Simulation summary

MS2 run on CrSi (space group P213) finished: electronic DOS in a window of about ±0.2 eV centered on the Fermi energy = 0.910 states/eV per atom
r2SCAN run on La2RhNiB2N2 (space group P-4m2, #115) finished: electronic DOS in a window of about ±0.2 eV centered on the Fermi energy = 0.282 states/eV per atom, Hill-averaged shear modulus G_H = 76.18 GPa, VRH-averaged elastic modulus E = 198.6 GPa, elastic stiffness c11 = 245.1 GPa, elastic stiffness c12 = 127.1 GPa, elastic stiffness c13 = 124.5 GPa
r2SCAN run on Sc-Au-Cu compound Sc4Au3Cu (space group P4/mmm, #123), +0.75% isotropic strain within the (001) plane finished: electronic DOS in a window of about ±0.2 eV centered on the Fermi energy = 0.644 states/eV per atom, average in-plane stress (σ_xx + σ_yy)/2 (tensile > 0) = 1.198 GPa
SG4 run on Al-Ni compound Al2Ni (space group I4_1/amd, #141) finished: electronic DOS in a window of about ±0.2 eV centered on the Fermi energy = 0.409 states/eV per atom
PBEsol run on Co6SiGe3 (space group Cm, #8), -3.6% uniaxial strain parallel to [001] finished: electronic DOS in a window of about ±0.2 eV centered on the Fermi energy = 0.438 states/eV per atom, energy relative to the unstrained structure = 12.55 meV per atom, applied uniaxial stress (σ > 0 for tension) = -9.259 GPa
HSE06 run on Ta4Sb2AsP (space group P-3m1, #164) finished: electronic DOS in a window of about ±0.2 eV centered on the Fermi energy = 0.332 states/eV per atom
WC run on Ta-W-Mn compound Ta5WMn4 (space group P4/mmm, #123) finished: electronic DOS in a window of about ±0.2 eV centered on the Fermi energy = 0.515 states/eV per atom
HSE06 run on Ti3Ru (space group Immm) finished: electronic DOS in a window of about ±0.2 eV centered on the Fermi energy = 0.696 states/eV per atom, avg. Fermi velocity v_F = 3.636 10⁵ m/s
r2SCAN+SOC run on barium silver aluminum selenide BaAg2AlSe4 (space group I-42m, #121), at the lattice parameters of BaAg2InSe4 finished: electronic DOS in a window of about ±0.2 eV centered on the Fermi energy = 0.396 states/eV per atom
PBEsol run on V-Re-Fe compound VReFe4 (space group F-43m, #216), +1% isotropic strain within the (001) plane finished: electronic DOS in a window of about ±0.2 eV centered on the Fermi energy = 1.382 states/eV per atom, spin polarization P close to the Fermi level = 19.23 %, maximum site-projected spin moment = 1.033 μB, magneto-crystalline anisotropy energy per atom (positive values indicate an easy axis) = -0.020 meV per atom, uniaxial magnetocrystalline anisotropy constant K_u (positive for easy axis) = -0.284 MJ/m³, orbital part of the moment on the most strongly magnetic element = 0.035 μB
PBEsol run on Y-Zn-Ga compound YZnGa (space group Imm2, #44) finished: electronic DOS in a window of about ±0.2 eV centered on the Fermi energy = 0.629 states/eV per atom
r2SCAN run on AgPd4NiSn2 (space group Amm2) finished: electronic DOS in a window of about ±0.2 eV centered on the Fermi energy = 0.438 states/eV per atom